DFT results

Ti2Sn3SSe9 (Cm), sheet, 2 layers; HSE06+D3(BJ); average DOS within approximately ±0.2 eV of the Fermi level: 0.172 states/eV per atom
Pt3CuAl6 (P3m1), (11-20) surface, 8.4 Å film; mBEEF (remark: doubtful); average DOS within approximately ±0.2 eV of the Fermi level: 0.373 states/eV per atom
Ag$_2$Gd (I4/mmm), (101) face, film thickness 13.7 Å; DFT-r2SCAN; average DOS within approximately ±0.2 eV of the Fermi level: 0.583 states/eV per atom; spin polarisation in the vicinity of the Fermi level: 9.08 %; maximum local spin moment: 7.325 μB
PdNb$_3$ (Cmmm), (010) face, film thickness 8.7 Å; DFT-r2SCAN; average DOS within approximately ±0.2 eV of the Fermi level: 1.000 states/eV per atom
Cu$_2$PS$_4$ (I-42m); PBEsol+D3(BJ); average DOS within approximately ±0.2 eV of the Fermi level: 0.935 states/eV per atom
MoV$_6$ (C2/m), (100) face, film thickness 13.3 Å; r²SCAN+SOC; average DOS within approximately ±0.2 eV of the Fermi level: 1.375 states/eV per atom
Ta2Mo (I4/mmm), (110) surface, 9.1 Å film; DFT (LDA); average DOS within approximately ±0.2 eV of the Fermi level: 0.857 states/eV per atom
NiCr$_4$V$_5$ (P4/mmm), (110) face, film thickness 8.2 Å; vdW-DF3-opt2; average DOS within approximately ±0.2 eV of the Fermi level: 1.128 states/eV per atom